Calculated properties

1. one H atom on free-standing monolayer h-BN with a four-atom hole (one N and its three neighbours) whose 6 rim atoms each carry one H: HSE06-D3(BJ) on r2SCAN+rVV10 geometries (remark: r2SCAN+rVV10 missed the one such barrier measured; changing places with one of the sheet's atoms may be far easier; partly strain, at r2SCAN+rVV10's lattice constant) barrier to pass through the sheet from where it lands 0.18 eV, energy relative to the free atom (at the transition state for passing through) 0.15 eV, energy relative to ½ H2 (at the transition state for passing through) 2.41 eV, energy relative to an adatom on the pristine sheet (at the transition state for passing through) 0.17 eV
2. bromellite (BeO), Be vacancy, net spin 3 μB at charge +1 and 2 μB at charge 0: DD-r2SCAN mass-weighted displacement ΔQ between the charge states (+1/0) 1.04 amu^½ Å, largest displacement of an atom between the charge states (+1/0) 0.16 Å
3. gaseous Co(NMe2), name: (dimethylamido)cobalt: binary-encounter-Bethe (BEB) theory on G0W0 levels//ωB97X-D3(BJ) (remark: not checked against measurements; a ground state's spin is unsure; spin-contaminated) peak total electron-impact ionization cross section 13.9 Å², electron energy at the peak of the ionization cross section 80 eV
4. reaction 5 Mo((CH3)3CN)2(N(CH3)2)2(g) + 3 SiH3CH3(g) → Mo5Si3(s) + 10 CH3C(CH2)CH3(g) + 3 CH3NCH2(g) + 17 HCN(g) + 28 H2(g): optB88-vdW//rev-vdW-DF2 (remark: this method missed its lab check, putting depositions too far uphill) electronic reaction energy 40.13 eV, reaction free energy with each gas at 1 bar (200 °C) -0.51 eV, reaction free energy with each gas at 1 bar (300 °C) -7.51 eV, reaction free energy with each gas at 1 bar (400 °C) -14.55 eV